Calculated properties

TASK on r2SCAN+rVV10 geometries gives a shorted metal-ferroelectric-metal structure of Pca2_1 Hf0.5Zr0.5O2(001) with Ti-terminated TiN(111) as top and bottom electrodes (8 cation planes thick, ordered alloy, rock-salt TiN strained to fit the film, abrupt single-domain model, polarization counted from cubic fluorite, with W in place of all the outermost cations and 1 O added for each outermost cation at its top interface, at the top electrode) (remark: the same calculation in r2SCAN+rVV10 missed its lab check; sensitive to spin; includes any change in the interface's bonding) a ΔΦB for electrons (P away from electrode − P toward electrode) of 0.00 eV.

r2SCAN-D4//ωB97X-D3(BJ) predicts that the reactant complex of the gas-phase insertion MoCp2Cl2 + SiH2 → Mo(SiH2Cl)Cp2Cl (singlet) (remark: not checked against measurements) has a H(298 K) − ΣH(free reactants, 298 K) of -113.9 kJ/mol.

BEEF-vdW on rev-vdW-DF2 geometries predicts that an ordered monolayer of the amine C12H27N (R-NH2 → RNH2*, R = dodecyl) on uncovered (110) surface of GeO2 with the rutile structure (molecular coverage 2.8 nm⁻², 1 per periodic cell) (remark: not checked against measurements; sensitive to the slab's thickness) has a reaction energy per molecule relative to the uncoated surface and gas-phase molecules (negative = favorable) of -2.11 eV.

ωB97M-V//r2SCAN+rVV10 predicts that ZnEt2 adsorbed on Ge(100)-(2×1), with one SH and one H on each dimer, and every SH on the same side of the row (coverage 0.78 per nm², reacted: split into ZnC2H6S (with SH from the surface, unbound) and C2H5 (on Ge), 1 Zn-C bond opened) (remark: not checked against measurements; other products may be lower) has a reactive adsorption energy from the gas (negative if exothermic) of -1.20 eV.

r2SCAN+rVV10 on r2SCAN geometries predicts that the recoil ejection of F from the surface of fluorinated monoclinic HfO2(001), with 7.6 bridging F per nm², then modified (added HF: 0.9 per nm²) (outward normal impulse on an outermost fluorine atom bound to 1 surface hafnium atom, 1.06 nm² simulation cell at 0 K) (remark: not checked against measurements) has a ΔE for removal of neutral F to infinity (all atoms frozen) of 7.30 eV.

DD-PBE0 on HSE06 geometries gives Zr-site vanadium in baddeleyite (zirconia) (charge state 0, total spin 1/2, approximate point group C1) a summed spin population Σρ(O) of -0.01 electrons, a summed spin population Σρ(V) of 1.00 electrons and a summed spin population Σρ(Zr) of 0.01 electrons.

r2SCAN meta-GGA predicts that Cu (copper) (space group Fm-3m) (pure shear stress on the (111) plane in the [1-10] direction) has a G (small strain) of 38 GPa.

r2SCAN+rVV10 predicts that a free-standing (111) slab of monoclinic (P21/c) HfO2 with 6 cation layers (2 substitutional Y (Hf site, second cation layer) and 1 V_O per 49 Å² supercell, clean slab) (remark: not checked against measurements) has a mean change on doping in the bond vectors of cation layer 1, counted from the face near the dopants of 0.44 Å, a mean change on doping in the bond vectors of cation layer 2, counted from the face near the dopants of 0.35 Å, a mean change on doping in the bond vectors of cation layer 3, counted from the face near the dopants of 0.12 Å, a mean change on doping in the bond vectors of cation layer 4, counted from the face near the dopants of 0.05 Å, a mean change on doping in the bond vectors of cation layer 5, counted from the face near the dopants of 0.02 Å and a mean change on doping in the bond vectors of cation layer 6, counted from the face near the dopants of 0.01 Å.

r2SCAN+rVV10//rev-vdW-DF2 gives the reaction Ru(C6H6)(chd)* → Ru(cyclo[CCHCHCHCHCH])(chd)* + H* on Al-terminated RuAl(100) precovered with 14.9 Al per nm² (1.61 nm² cell, chd: 1,3-cyclohexadiene) (remark: the same calculation in rev-vdW-DF2 missed its lab check on clean surfaces' barriers; the layer is metastable; it binds differently on the clean surface) a change in transition-state energy from the clean surface, with both energies relative to the gas of 0.04 eV.

HSE06 (partly with r2SCAN force constants) + T-matrix and Boltzmann transport predicts that Na_In in ZnInGaO4 (indium gallium zinc oxide) (space group R3m) (ordered model, q = -2, n_def = 1×10²⁰ cm⁻³, T = 300 K, BTE-RTA without phonon-carrier scattering) (remark: the same calculation in r2SCAN missed its lab check on dopants that give free carriers; the defect's scattering is probably a little low; the change in the bonds probably reaches beyond the atoms calculated; the real, disordered material conducts heat much less well) has a phonon mean free path (MFP) at which cumulative κ reaches 50% of the total of 170 nm.

r2SCAN meta-GGA predicts that an In atom (bonded to 5 O; 2.48 Å from the defect) at interstitial H (charge -1; as H on metal; nearest metals Ga at 1.5 Å, In at 2.5 Å, Ga at 2.8 Å, Ga at 2.9 Å and Ga at 3.2 Å) in amorphous In-Ga oxide (In:Ga = 1:5) (remark: not checked against measurements; a learned potential made the glass; usually not the lowest form at this charge; without the cell's charged background, about 0.2 eV higher per unit of positive charge; with the core hole its sign may differ) has an initial-state indium 1s core-electron binding energy minus its mean value in the film without defects of 0.09 eV and an In 1s binding energy shift in the initial-state approximation, relative to the same atom without the defect of -0.14 eV.

PBEsol on HSE06 geometries predicts that Zn_Al-Zr_Al in alpha-alumina (charge +1, spin 1/2, about C1 symmetry, nucleus: Zn with 5 O at 1.88 to 2.23 Å, part of the defect, 2.41 Å from the atom with the most spin) (remark: the isotropic part lacks core polarization) has an isotropic hyperfine coupling constant of ⁶⁷Zn of -11.4 MHz and a ⁶⁷Zn anisotropic hyperfine constant b (A∥ = a + 2b) of 5.81 MHz.

r2SCAN with semicore states gives an O atom (bonded to 1 In, 1 Ga and 2 Zn at 1.90 to 2.17 Å) in amorphous In-Ga-Zn oxide (In:Ga:Zn = 5:1:3) (defect-free, quenched sample 6) (remark: such values missed their lab check; a learned potential made the glass) an oxygen-17 quadrupolar coupling C_Q of 2.86 MHz.

LAK on r2SCAN geometries predicts that an O atom (bonded to 1 In, 1 Ga and 1 Zn; 3.48 Å from the defect) at an O vacancy holding one H (charge -1; as H on metal; the missing O was bonded to 2 Ga and 1 Zn; nearest metals Ga at 1.5 Å, Ga at 1.7 Å, Zn at 2.1 Å, Zn at 3.2 Å and Zn at 3.4 Å) in amorphous phase of In-Ga-Zn-O with 1:1:2 cation stoichiometry (remark: such values missed their lab check; a learned potential made the glass; metals trap two of the electrons, and in HSE06 such forms are almost never as stable as charge +1) has an oxygen-17 quadrupolar coupling C_Q of 4.11 MHz.

a mean-field microkinetic model on rev-vdW-DF2 (worse than guessing on published processes) predicts that thermal ALD of NiSi on Ni/Si-terminated NiSi(010) (axes b < a < c) from Ni(acac)2, then SiH3CH3 (doses: 10 Pa for 2 s then 100 Pa for 10 s, with 5 s purges, acac: acetylacetonate) (remark: this model missed its lab check; the precursor already loosens a ligand as it lands; the model has no sink for the precursor's carbon, so any that stays limits growth; saturation is unsure, as dense layers rebuild the surface; no growth of NiSi, with solid C favoured; that may be false, as this functional puts deposition too far uphill) has a net growth per cycle of nickel at a deposition temperature of 100 °C of 0.00 atoms/nm², a net growth per cycle of silicon at a deposition temperature of 100 °C of 0.0070 atoms/nm², a net growth per cycle of nickel at a deposition temperature of 200 °C of 0.00 atoms/nm² and a net growth per cycle of silicon at a deposition temperature of 200 °C of 0.00 atoms/nm².

r2SCAN meta-GGA predicts that a Si vacancy near the interface of SiO2 on Si0.75Ge0.25(110) strained to Si (8.7 Å into the Si0.75Ge0.25 from interface 1, at a site bonded to 3 Ge + 1 Si) (remark: one site in one model; the same calculation in HSE06 missed its lab check) has an effective correlation energy U_eff at charge state -1 of 0.28 eV, an effective correlation energy U_eff at charge state -2 of 0.33 eV and an effective correlation energy U_eff at charge state -3 of 0.29 eV.

r2SCAN on HSE06 geometries predicts that Cl_C-N_C in 4H-silicon carbide (4H polytype, charge -1, spin 1/2, on the hexagonal site of C and the hexagonal site of C, about C1 symmetry, nucleus: C with 4 Si at 1.84 to 1.90 Å, 1.84 Å from the atom with the most spin) has a Voronoi spin population of the atom of 0.031 electrons.

DD-PBE0 on HSE06 geometries gives Cd on Ga's site next to O on P's site in zinc-blende GaP (space group F-43m) (charge -1, spin 1/2, about C3v symmetry, nucleus: Cd with 1 O at 2.43 Å and 3 P at 2.52 Å, part of the defect, 3.49 Å from the atom with the most spin) (remark: this charge is never the stable one; probably depends on the cell's size; rough, as it's sensitive to the k-mesh; the isotropic part lacks core polarization) an A_iso(¹¹¹Cd) of -215 MHz and a b(¹¹¹Cd) [A∥ = a + 2b] of -14.9 MHz.

G0W0@ωB97X-D3(BJ)//ωB97X-D3(BJ) predicts that gaseous PtCp2 (name: bis(cyclopentadienyl)platinum) (remark: not checked against measurements) has a BE of occupied level 13 (levels counted from the highest, degeneracies grouped) of 14.0 eV, a BE of occupied level 14 (levels counted from the highest, degeneracies grouped) of 14.7 eV, a BE of occupied level 15 (levels counted from the highest, degeneracies grouped) of 17.3 eV, a BE of occupied level 16 (levels counted from the highest, degeneracies grouped) of 17.8 eV, a BE of occupied level 17 (levels counted from the highest, degeneracies grouped) of 22.0 eV and a BE of occupied level 18 (levels counted from the highest, degeneracies grouped) of 22.6 eV.

optB88-vdW//rev-vdW-DF2 gives the Cl-transfer step from adsorbed Al(CH3)3Cl to the Ni(111) surface, Al(CH3)3Cl* → Al(CH3)3* + Cl* (remark: the same calculation in rev-vdW-DF2 missed its lab check; a bond is so stretched that an adsorbate may be little more than its pieces; further bonds break past the saddle) an activation energy (Ea) relative to the adsorbed reactant state of 0.21 eV.

DD-r2SCAN predicts that Fe_Sn in rutile tin dioxide (space group P4_2/mnm) (μ_tot(q = 0) = 4 μB, μ_tot(q = -1) = 5 μB) (remark: such values missed their lab check) has an emission bandwidth at 0 K for electron capture by a center of charge 0 of 0.60 eV.

LAK on r2SCAN geometries gives an O atom (bonded to 2 In and 2 Zn; 2.60 Å from the defect) at an O vacancy holding two H (charge 0; as two H on metals; the missing O was bonded to 2 In and 2 Zn; nearest metals In at 2.0 Å, Zn at 2.1 Å, Zn at 2.2 Å, In at 2.9 Å and Ga at 3.1 Å) in amorphous In-Ga-Zn oxide (In:Ga:Zn = 1:1:4) (remark: such values missed their lab check; a learned potential made the glass; the sign means little, as η is near 1) an oxygen-17 quadrupolar coupling C_Q of 2.47 MHz.

HSE06 hybrid DFT predicts that Ga on Si's site near the interface of SiO2 on Si(001) (model 3) (z = 1.6 Å into a-SiO2 (z = 0 at interface 2), bonding neighbors: 4 O) (remark: one site in one model) has a net magnetic moment (spin only) in charge state -1 of 0.00 Bohr magnetons, a nearest-neighbor distance of the Ga atom, to O, charge state -1 of 1.796 Å and an IAO charge of the Ga atom, charge state -1 of 1.21 e.

r2SCAN meta-GGA gives Br at a vacancy trap on the Rh sublattice of RhAl (rhodium aluminide) (space group Pm-3m) (Br coordinated by 8 Al and 6 Rh) (remark: rough, from a coarse k-mesh) a relaxation volume of 11.3 Å3.

r2SCAN ΔSCF on r2SCAN+rVV10 geometries gives a B atom (in BF2; bonded to 2 F, and to Ge of the surface) of reacted BF3 (split into BF2 (on Ge) and F (on Si)) on bare Si0.5Ge0.5(100), with buckled dimers (p(2×2)) (coverage 0.82 per nm²) (remark: its lab check passed, but had no case like this; one random arrangement of the alloy; other products may be lower; less sure, as electrons probably drifted into a level that the hole pulls down) a B 1s BE (vs. E_vac of the adsorbate-free surface, one-point calibration to experiment) of 197.52 eV.

r2SCAN meta-GGA gives an O atom (bonded to 3 In; to 3 In and 1 Ga without the defect; 2.32 Å from the defect) at an O vacancy with one H 3.0 Å away (charge +1; as H on metal; the missing O was bonded to 2 In and 2 Ga; the metals nearest to the vacant site are In at 2.2 Å, Ga at 2.4 Å, Ga at 2.4 Å, In at 2.8 Å and Ga at 3.4 Å) in amorphous oxide of In and Ga in the atomic ratio 1:1 (remark: not checked against measurements; a learned potential made the glass; without the cell's charged background, about 0.2 eV higher per unit of positive charge; with the core hole its sign may differ) an initial-state oxygen 1s core-electron binding energy minus its mean value in the film without defects of 0.04 eV and an O 1s binding energy shift in the initial-state approximation, relative to the same atom without the defect of -0.12 eV.

DFT (PBEsol) gives the band of the O-H stretch of hydrogen-bonded OH bonded to Si (one mode per cell) at the reacting site before the step Hf-O-H* + Hf(NMe2)4 → Hf-O-Hf(NMe2)3* + HNMe2 (earlier: HfCl4 binds at O-H and loses Cl as HCl, then H2O replaces the grafted group's Cl with OH, releasing HCl (three times)) on α-cristobalite SiO2(101) with 4.9 single silanols per nm² (1.6 nm² cell) a mean bond distance of the stretching bonds of 1.002 Å.

HSE06 hybrid DFT gives a Ga dangling bond (backed by three N) with added F near the interface of SiO2 on GaN(1-100) (0.7 Å into the GaN from interface 2) (remark: one site in one model) a net magnetic moment (spin only) in charge state 0 of 0.00 Bohr magnetons, a nearest-neighbor distance of the F atom, to Ga, charge state 0 of 1.763 Å and an IAO charge of the F atom, charge state 0 of -0.53 e.

r2SCAN meta-GGA predicts that F_N-Mg_Ga in α-gallium nitride (defect charge of -1) has a Bader charge on a single N atom at 2.9 Å from the defect centre of -1.61 e, a Bader charge on a single N atom at 3.0 Å from the defect centre of -1.59 e, a Bader charge on a single Ga atom at 3.1 Å from the defect centre of 1.62 e, a Bader charge on a single Ga atom at 3.2 Å from the defect centre of 1.60 e, a Bader charge on a single Ga atom at 3.4 Å from the defect centre of 1.61 e and a Bader charge on a single N atom at 3.4 Å from the defect centre of -1.60 e.

r2SCAN+rVV10 predicts that the reaction Zn-O + H2 → Zn-H + H-O of one molecule with one Zn-O bond in a-Zn2SiO4 (at one 3.4 Å bond picked for a low transition state, with the attacked Zn bonded to 3 O, and the leaving O to 1 Si and 1 Zn at angles of 107° and 120° to the bond, with the molecule beside it, before it reacts) (remark: a learned potential made the glass; other bonds change too) has a d(Zn–O) between the attacked and leaving atoms of 3.65 Å, a separation between the Zn under attack and the incoming molecule's attacking H of 2.14 Å, a distance of the transferred hydrogen from the incoming molecule's attacking hydrogen of 0.76 Å and an internuclear distance r from the migrating H to the leaving-group O of 2.06 Å.

rev-vdW-DF2 gives Mo(PhMe)2 adsorbed on Mo(110) precovered with 9.1 CO per nm² (supercell area of 1.75 nm²) a shortest adsorbate-to-substrate H–Mo bond distance of 2.10 Å, a shortest adsorbate-to-substrate C–Mo bond distance of 2.26 Å, a C-H bond length of the adsorbed species of 1.15 Å, a d_max(Mo-C) within the adsorbate of 2.34 Å and a d_max(C-C) within the adsorbate of 1.50 Å.

PBEsol at r2SCAN's lattice predicts that C_N-O_N in BN (boron nitride) (space group F-43m) (defect charge 0, Cs point symmetry) has an average C–B bond length over 4 bonds to the defect C of 1.551 Å and an average O–B bond length over 3 bonds to the defect O of 1.616 Å.